First-principles data

Cu (#225), Ti-S pair (Ti on Cu's site and S on Cu's site), 108-site supercell / r²SCAN (remark: not checked against measurements; only an order of magnitude, with no vibrational entropy) / log10 of the equilibrium pairing constant (the pairs' concentration over the product of the lone atoms', all per host atom, in dilute solution at 100 °C): 5.9 / log10 of the equilibrium pairing constant (the pairs' concentration over the product of the lone atoms', all per host atom, in dilute solution at 400 °C): 3.8